DFT results

| formula | symmetry | system | theory | remark | CBM effective mass [m₀] |
|---|---|---|---|---|---|
| orthorhombic Mg6S3SeTe2 | Pmm2 | - | DFT-LDA | - | 0.20 |
| tetragonal InAlP2 | P-4m2 | -3% [001] uniaxial strain | GLLB-SC | - | 0.29 |
| triclinic In8GeSiO16 | P-1 | pressurized to 6 GPa | DFT (PBEsol) | - | 0.21 |
| MgO | Fm-3m | +2.4% biaxial strain in the (001) plane | PBEsol+D3(BJ) | - | 0.34 |
| ZrTiSn2S8 | - | sheet | DFT (PBE) | - | 1.04 |
| tetragonal MgLa2O4 | I4/mmm | - | LAK | - | 0.56 |
| rhombohedral ZnSnO3 | R32 | - | DFT-LDA | - | 0.17 |
| monoclinic Mg2TiSiO6 | Cm | - | DFT (PBEsol) | doubtful | 1.72 |